Computed values

| Crystal | Symmetry | Theory | Field gradient Vzz (Pt) [×10²¹ V/m²] | Field gradient's asymmetry (Pt) |
|---|---|---|---|---|
| BaPt2Cu | R-3m, rhombohedral | DFT-r2SCAN | 32.8 | 0.00 |